With r²SCAN+rVV10, we obtain for a film of Ti2AlC(0001) on Ga2AsP(112) [zincblende (110)] a shortest distance across of 2.41 Å and an interface dipole of 0.30 eV.
With r²SCAN+rVV10, we obtain for a film of Ag(111) on ferroelectric orthorhombic ZrO2(210) a shortest distance across of 2.38 Å and an interface dipole of 0.47 eV.
With r²SCAN+rVV10, we obtain for a film of ZrIr3(110) on BP(110) a shortest distance across of 2.08 Å and an interface dipole of -0.71 eV.
Calculations on a film of Pt3Te4(0001) on InN(10-10) with r²SCAN+rVV10 yield a shortest distance across of 2.23 Å and an interface dipole of 0.17 eV.
With r²SCAN+rVV10, we obtain for Cmcm ZrSi2(010) on R-3m Ba3V2O8(01-12) a shortest distance across of 1.69 Å and an interface dipole of 2.37 eV.
Calculations on a film of Nb5B6(010) on YAg(100) with r²SCAN+rVV10 yield a shortest distance across of 2.98 Å and a contact potential of 0.69 eV.
Calculations on P4/mmm FePt(101) on C2/c Y2SiO5(11-1) with r²SCAN+rVV10 yield a shortest distance across of 2.05 Å and an interface dipole of 1.72 eV.
Calculations on a film of CdCN2(01-12) on cubic C(100) with r²SCAN+rVV10 yield a shortest distance across of 1.43 Å and an interface dipole of -0.94 eV.
With r²SCAN+rVV10, we obtain for a film of Sc2C(01-11) on BaS3(100) a shortest distance across of 1.79 Å and an interface dipole of -1.42 eV.
Calculations on a film of hexagonal C(0001) on ZrSiO4(100) with r²SCAN+rVV10 yield a shortest distance across of 2.84 Å and an interface dipole of -0.23 eV.
Calculations on a film of TiAl(110) on Ba2SnO4(001) with r²SCAN+rVV10 yield a shortest distance across of 1.85 Å and an interface dipole of 3.41 eV.
With r²SCAN+rVV10, we obtain for P6/mmm YSi2(10-11) on Cmce P(010) a shortest distance across of 2.55 Å and an interface dipole of -0.38 eV.
With r²SCAN+rVV10, we obtain for P4/mmm TiAlN2(001) [rock salt (100)] on Pm-3m Sr3BiN(110) a shortest distance across of 2.65 Å and an interface dipole of 0.04 eV.
With r²SCAN+rVV10, we obtain for R-3m As(0001) on R-3m MgAl2Se4(0001) a shortest distance across of 3.85 Å and an interface dipole of 0.23 eV.
With r²SCAN+rVV10, we obtain for Fddd TiGe2(111) on R-3m Tl2O(0001) a shortest distance across of 3.16 Å and an interface dipole of 0.30 eV.
With r²SCAN+rVV10, we obtain for a film of HoMg(110) on Ge2Sb2Te5(0001) a shortest distance across of 2.67 Å and an interface dipole of -0.49 eV.